DFT results

## HfNbGaC (P-6m2)
PBEsol results
formation enthalpy: -0.73 eV atom⁻¹